Computed values

Co2Pt3 (space group I4/mmm, tetragonal) by r²SCAN -> density 16.98 g/cm³, energy above competing phases 3 meV/atom, cohesive energy 5.44 eV/atom, states at Fermi level 0.68 per eV per atom
Y3MgC (space group Pm-3m) by r²SCAN -> density 4.05 g/cm³, energy above competing phases -2 meV/atom, cohesive energy 4.64 eV/atom, states at Fermi level 0.41 per eV per atom